First-principles data

| crystal | symmetry | case | theory | remark | result |
|---|---|---|---|---|---|
| beta-silicon nitride | - | C_Si-Ti_Si associate, total spin moment of 1 μB in the +1 charge state and 0 μB in the 0 charge state, with a metastable structure in the 0 charge state | HSE06 | such values missed their lab check | spectral width of the emission at T = 0 K (e⁻ capture, initial q = +1) 0.63 eV |
| cubic yttrium oxide | Ia3̄ | N_O, overall spin moment 1 μB when the defect charge is +2, 0 μB when it is +1 | r2SCAN | one charge is never the lowest (negative U); the spin is unsure; such values missed their lab check | spectral width of the emission at T = 0 K (e⁻ capture, initial q = +2) 0.57 eV |
| diamond cubic Si | Fd-3m | In on Si's site next to Pt on Si's site, net spin 0 μB at charge +1 and 1 μB at charge 0 | HSE06 | such values missed their lab check | PL FWHM (0 K, hole capture, initial charge 0) 0.08 eV |
| alpha-Al2O3 | R-3c | interstitial W, net spin 1 μB at charge +1 and 0 μB at charge 0 | HISS | such values missed their lab check | spectral width of the emission at T = 0 K (e⁻ capture, initial q = +1) 0.74 eV; PL FWHM (0 K, hole capture, initial charge 0) 0.75 eV |
| hexagonal lanthanum oxide | P3̄m1 | Sb_La, total spin moment of 1 μB in the -1 charge state and 0 μB in the -2 charge state, with a metastable structure in the -2 charge state | HISS | one charge is never the lowest (negative U); the host also self-traps holes; such values missed their lab check | PL FWHM (0 K, hole capture, initial charge -2) 0.46 eV |
| wurtzite AlN | P63mc | Os on Al's site, net spin 2 μB at charge +3 and 1 μB at charge +2 | HISS | such values missed their lab check | spectral width of the emission at T = 0 K (e⁻ capture, initial q = +3) 0.48 eV |
| monoclinic hafnium oxide | - | V_O-V_O associate, 4-fold Hf-coordinated O site (mean distance 2.20 Å) and 4-fold Hf-coordinated O site (mean distance 2.20 Å), total magnetic moment 0 μB for q = -2 and 1 μB for q = -3 | HSE06 | the spin is unsure; the host also self-traps holes; such values missed their lab check | PL FWHM (0 K, hole capture, initial charge -3) 0.42 eV |
| α-quartz SiO2 | P3221 | C on O's site next to interstitial Cu, net spin 1 μB at charge -2 and 0 μB at charge -3, in a metastable form at charge -2 | DD-r2SCAN | one charge is never the lowest (negative U); an unsure charge correction; such values missed their lab check | spectral width of the emission at T = 0 K (e⁻ capture, initial q = -2) 0.69 eV; PL FWHM (0 K, hole capture, initial charge -3) 0.69 eV |
| 4H-SiC | P63mc | Cl on C's site next to a vacancy of Si, on the hexagonal site of C and the quasi-cubic site of Si, net spin 2 μB at charge +1 and 1 μB at charge 0 | HSE06 | the spin is unsure; such values missed their lab check | PL FWHM (0 K, hole capture, initial charge 0) 0.36 eV |
| zinc-blende GaAs | F-43m | interstitial As, net spin 0 μB at charge +1 and 1 μB at charge 0, in a metastable form at charge +1 | r2SCAN | such values missed their lab check | spectral width of the emission at T = 0 K (e⁻ capture, initial q = +1) 0.12 eV |
| monoclinic gallium oxide | - | S_O-V_Ga associate, 4 O around the Ga site (mean 1.84 Å) and 3 Ga around the O site (mean 1.91 Å), M = 1 μ_B for charge -2, 0 μ_B for charge -3 | DD-r2SCAN | one charge is never the lowest (negative U); such values missed their lab check | spectral width of the emission at T = 0 K (e⁻ capture, initial q = -2) 0.51 eV |
| 2H-WSe2 | P63/mmc | P on Se's site, net spin 1 μB at charge 0 and 0 μB at charge -1 | r2SCAN | depends on the cell's size; such values missed their lab check | spectral width of the emission at T = 0 K (e⁻ capture, initial q = 0) 0.05 eV; PL FWHM (0 K, hole capture, initial charge -1) 0.04 eV |
| hafnon (hafnium silicate) | - | Y_Hf, overall spin moment 1 μB when the defect charge is 0, 0 μB when it is -1 | HSE06 | depends on the cell's size; such values missed their lab check | spectral width of the emission at T = 0 K (e⁻ capture, initial q = 0) 0.66 eV |
| monoclinic zirconia | P2₁/c | Ag_Zr, overall spin moment 1 μB when the defect charge is -2, 0 μB when it is -3 | HSE06 | such values missed their lab check | spectral width of the emission at T = 0 K (e⁻ capture, initial q = -2) 0.47 eV |
| germanium | - | As_Ge-V_Ge associate, overall spin moment 1 μB when the defect charge is 0, 0 μB when it is -1 | DD-r2SCAN | the spin is unsure; depends on the cell's size; such values missed their lab check | spectral width of the emission at T = 0 K (e⁻ capture, initial q = 0) 0.07 eV; PL FWHM (0 K, hole capture, initial charge -1) 0.04 eV |
| diamond (carbon) | - | W_C, overall spin moment 1 μB when the defect charge is +1, 2 μB when it is 0 | DD-r2SCAN | such values missed their lab check | spectral width of the emission at T = 0 K (e⁻ capture, initial q = +1) 0.20 eV; PL FWHM (0 K, hole capture, initial charge 0) 0.15 eV |
| HZO | Pc | F_O-Hᵢ associate, O position, neighbour shell 1 Hf + 2 Zr averaging 2.11 Å, spin moment 0 μB at q = 0, 1 μB at q = -1 | HISS | one charge is never the lowest (negative U); the host also self-traps holes; such values missed their lab check | PL FWHM (0 K, hole capture, initial charge -1) 0.47 eV |
| magnesium oxide | - | Sn_Mg, overall spin moment 0 μB when the defect charge is +2, 1 μB when it is +1 | HISS | one charge is never the lowest (negative U); such values missed their lab check | PL FWHM (0 K, hole capture, initial charge +1) 0.89 eV |
| cubic boron arsenide | F4̄3m | V_As, overall spin moment 1 μB when the defect charge is 0, 0 μB when it is -1 | r2SCAN | the same atoms are lower as another defect; the spin is unsure; may be a broken-symmetry spin state; such values missed their lab check | spectral width of the emission at T = 0 K (e⁻ capture, initial q = 0) 0.09 eV; PL FWHM (0 K, hole capture, initial charge -1) 0.10 eV |
| rutile tin dioxide | P4₂/mnm | Os_Sn, overall spin moment 1 μB when the defect charge is +3, 0 μB when it is +2 | DD-r2SCAN | a lower electronic state was found; such values missed their lab check | spectral width of the emission at T = 0 K (e⁻ capture, initial q = +3) 0.46 eV |
| zinc-blende SiGe | F-43m | Ga on Si's site next to interstitial H, an ordered alloy, net spin 1 μB at charge -1 and 0 μB at charge -2, in a metastable form at charge -1 | HISS | one charge is never the lowest (negative U); the pair isn't bound at some charges; such values missed their lab check | spectral width of the emission at T = 0 K (e⁻ capture, initial q = -1) 0.18 eV; PL FWHM (0 K, hole capture, initial charge -2) 0.09 eV |
| rutile germanium dioxide | - | Co_Ge, total spin moment of 0 μB in the -1 charge state and 1 μB in the -2 charge state, with a metastable structure in the -2 charge state | HSE06 | a lower electronic state was found; such values missed their lab check | PL FWHM (0 K, hole capture, initial charge -2) 0.66 eV |
| rutile TiO2 | P42/mnm | W on Ti's site, net spin 0 μB at charge +2 and 1 μB at charge +1 | DD-r2SCAN | depends on the cell's size; the host also self-traps holes; such values missed their lab check | PL FWHM (0 K, hole capture, initial charge +1) 0.50 eV |